Simulation summary

YSc5Al4 (No. 123) by r2SCAN meta-GGA -> reflectance (450 nm) 56 %, reflectance (550 nm) 58 %, reflectance (633 nm) 58 %, reflectance (650 nm) 58 %